{"compound": "ZnTe", "space_group": "#216", "system": "interstitial vanadium diffusion, zinc-blende, q = 0, unpaired electrons: 3", "method": "r²SCAN", "remark": "The search reached its limit of time before it had tried every likely hop, so a lower path is likelier than usual; In r2SCAN, at the highest saddle, a mostly filled level lies 0.31 eV above the host's conduction edge, so with that method's gap the defect may not hold this charge there; If the spin changes on the way, to 5 unpaired electrons, the barrier in r2SCAN could be as low as 0.73 eV; If the spin changes on the way, to 5 unpaired electrons, the barrier in HSE06 could be as low as 0.82 eV", "3D migration energy barrier E_m [eV]": 0.88}
{"compound": "BAs", "system": "vacancy-mediated Si diffusion on the B sublattice, zinc-blende, q = -2", "method": "HSE", "remark": "this method missed its lab check", "energy barrier for migration in three dimensions [eV]": 3.80}
{"compound": "YOF", "space_group": "#166", "system": "interstitial In (In_i) diffusion, rhombohedral, q = +1", "method": "r²SCAN", "migration energy for two-dimensional diffusion in the (0 0 1) plane [eV]": 1.46, "migration barrier ΔE_m in all three dimensions (upper limit) [eV]": 2.78}
{"compound": "GaN", "space_group": "P63mc", "system": "Ge migration by the interstitial mechanism, wurtzite, charge +4", "method": "r²SCAN", "remark": "In r2SCAN a form with the displaced host atom further from the guest, or the host further rearranged, lies up to 0.5 eV below the lowest compact form", "migration energy for two-dimensional diffusion in the (0 0 1) plane [eV]": 1.80, "migration barrier ΔE_m in all three dimensions (upper limit) [eV]": 1.95}
{"compound": "Ge", "system": "Ag migration by the interstitial mechanism, diamond-cubic, charge +1", "method": "r²SCAN", "energy barrier for migration in three dimensions [eV]": 0.25}
{"compound": "Al2O3", "system": "interstitial In (In_i) diffusion, corundum, q = +3", "method": "RPA+ on HSE06's orbitals", "remark": "r2SCAN's value in the smaller cell, where this and the later corrections are taken, differs from the larger cell's by 0.22 eV; this method missed its lab check", "energy barrier for migration in three dimensions [eV]": 3.47}
{"compound": "InGaAs2", "system": "interstitial Li (Li_i) diffusion, ordered zinc-blende, q = +1", "method": "r²SCAN", "barrier height for (0 0 1) in-plane migration [eV]": 0.52}
{"compound": "InP", "system": "interstitial Sb (Sb_i) diffusion, zinc-blende, q = +1", "method": "RPA+ on r2SCAN's orbitals", "energy barrier for migration in three dimensions [eV]": 0.96}
{"compound": "Y3Al5O12", "space_group": "#230", "system": "interstitial Co (Co_i) diffusion, garnet, q = 0, unpaired electrons: 1", "method": "HSE", "3D migration energy barrier E_m [eV]": 0.37}
{"compound": "WSe2", "space_group": "#194", "system": "interstitial Ni (Ni_i) diffusion, bulk 2H, q = 0", "method": "r²SCAN", "migration energy for two-dimensional diffusion in the (0 0 1) plane [eV]": 1.21, "migration barrier ΔE_m in all three dimensions (upper limit) [eV]": 2.80}
{"compound": "SrS", "system": "S vacancy migration, rock-salt, q = +2", "method": "CCSD(T) embedded in RPA+", "remark": "not checked against measurements", "single-hop diffusion barrier at the shortest hop distance of 4.27 Å [eV]": 1.89}
{"compound": "Sc2O3", "space_group": "#206", "system": "interstitial La (La_i) diffusion, bixbyite, q = +3", "method": "HSE", "3D migration energy barrier E_m [eV]": 2.73}
{"compound": "Si2N2O", "system": "interstitial He (He_i) diffusion, orthorhombic, q = 0", "method": "CCSD(T) embedded in RPA+", "remark": "this method missed its lab check", "activation energy for migration along [0 0 1] [eV]": 0.24}
{"compound": "In3GaSb4", "space_group": "#215", "system": "In vacancy migration, ion charge: 3, path: the easiest", "method": "r2SCAN+rVV10 on a learned potential's paths", "migration energy ΔE_m [eV]": 1.38}
{"compound": "LiH", "system": "H vacancy migration, rock-salt, q = +1", "method": "RPA+ on HSE06's orbitals", "single-hop diffusion barrier at the shortest hop distance of 2.83 Å [eV]": 0.56}
{"compound": "Ru", "space_group": "P63/mmc", "system": "V migration by the vacancy mechanism, hcp, on Ru's site, paired with a vacancy of Ru", "method": "r²SCAN", "3D migration energy barrier E_m [eV]": 2.03, "highest transition-state energy among solute hops [eV]": 1.09, "diffusion activation energy [eV]": 4.94, "vacancy formation energy E_f [eV]": 2.89, "solute-vacancy binding energy (positive = attractive) [eV]": -0.02}